formula  case  method  remark  Δz(Al), outward positive [Å]
α-Al<sub>2</sub>O<sub>3</sub>(0001) slab with a fluorinated surface holding 10.2 F per nm²  top Al atom (originally bonded to 3 F and 3 O) carrying 1 PMe3, in a rebuilt form of the surface, 1.37 nm² cell  r2SCAN+rVV10  a state may be metastable; the surface has many rebuilt forms, and lower ones may exist  0.10